Computed values

Calculations on ordered InP0.2Sb0.8 in I-4 (3 GPa) with HSE06 hybrid DFT yield a calculated E_gap of 0.77 eV.
With PBEsol+SOC, we obtain for Pt2B in P4/mmm a calculated E_gap of 0.00 eV.
Calculations on TaIrCo4 in F-43m ((001) plane strained biaxially by +1.5%, remaining dimensions unchanged) with HSE06 hybrid DFT yield a calculated E_gap of 0.00 eV.
With HSE06 hybrid DFT, we obtain for Co3Ag4Cu5 in P3m1 a calculated E_gap of 0.00 eV.
Calculations on Ag2GeS2Te in Imm2 (+4.5% shear strain between [001] and [100]) with HSE06 hybrid DFT yield a calculated E_gap of 1.07 eV.
Calculations on HfPdFeGa in I-4m2 with r2SCAN meta-GGA yield a calculated E_gap of 0.00 eV.
Calculations on In8N3As4P in P3m1 with r2SCAN meta-GGA yield a calculated E_gap of 0.00 eV.
With HSE06 hybrid DFT, we obtain for RbTlLi2Cd2Te4 in C222 a calculated E_gap of 2.23 eV.
With HSE06 hybrid DFT, we obtain for Ag2TiGaO4 in C2/m a calculated E_gap of 0.00 eV.
Calculations on SrY2S3 in P-3m1 (started as P-3m1 (form 2)) with HSE06 hybrid DFT yield a calculated E_gap of 0.00 eV.
Calculations on ordered MgZr0.5Ti0.5O3 in R3 ((11-20) plane strained biaxially by +3%, remaining dimensions unchanged) with HSE06 hybrid DFT yield a calculated E_gap of 5.18 eV.
Calculations on CdSnCu2O4 in Pmm2 with HSE06 hybrid DFT (remark: doubtful) yield a calculated E_gap of 0.46 eV.
With PBEsol+DMFT, we obtain for NiPdCu4Zn6 in I4/mmm a calculated E_gap of 0.00 eV.
With sX-LDA, we obtain for CaIn2Sb in P4/mmm a calculated E_gap of 0.00 eV.
With SCAN, we obtain for Ag3In2Sn2 in I4mm (+1% equibiaxial strain in (001)) a calculated E_gap of 0.00 eV.
Calculations on V4CoSe8 in C2/m (on the lattice of Ti4CoSe8) with HISS yield a calculated E_gap of 0.00 eV.
With M06-SX, we obtain for Y2CoCuO6 in R-3 (remark: doubtful) a calculated E_gap of 2.07 eV.
With HSEsol, we obtain for PtSbSe in P213 a calculated E_gap of 0.00 eV.
With HISS+SOC, we obtain for SrPd4O8 in R-3m (remark: doubtful) a calculated E_gap of 0.87 eV.
With GAM, we obtain for Li2ZnSiO4 in C2/m a calculated E_gap of 3.49 eV.
With r2SCAN meta-GGA, we obtain for TiTaNbN3 in P3m1 a calculated E_gap of 0.00 eV.
Calculations on Co2Ni2AgAl5 in P2/m with GGA-PBEsol yield a calculated E_gap of 0.00 eV.
With GGA-PBEsol, we obtain for MnFe2PtNi2 in P4mm (-1% biaxial strain in the (001) plane) (remark: doubtful) a calculated E_gap of 0.00 eV.
Calculations on ordered Ba0.2Ca0.8Te0.6Se0.4 in Cm ((010) plane strained biaxially by +2.4%, remaining dimensions unchanged) with optB88-vdW yield a calculated E_gap of 1.87 eV.